First-principles data

OH-terminated α-cristobalite SiO$_2$(101) with 4.9 OH nm⁻² as single silanols, reaction O-WF5* + H2Se → O-WF4(SeH)* + HF (co-reactant's ligand exchange; following O-H* + WF6 → O-WF5* + HF; the grafted W is bonded to one O of the surface), cell area 1.63 nm² / transition-state theory on r²SCAN+rVV10 (remark: this method missed its lab check on barriers; a higher saddle may lie on the way; the products lie above the transition state) / log10 of the gas-surface reaction rate per available site (s⁻¹) at a reactant partial pressure of 1 Torr and 100 °C: -7.0 / log10 of the gas-surface reaction rate per available site (s⁻¹) at a reactant partial pressure of 1 Torr and 200 °C: -5.6 / log10 of the gas-surface reaction rate per available site (s⁻¹) at a reactant partial pressure of 1 Torr and 300 °C: -4.6 / log10 of the gas-surface reaction rate per available site (s⁻¹) at a reactant partial pressure of 1 Torr and 400 °C: -4.0 / base-10 logarithm of the forward reaction rate constant (s⁻¹) from the adsorbed complex at 100 °C: -2.0 / base-10 logarithm of the forward reaction rate constant (s⁻¹) from the adsorbed complex at 200 °C: 0.4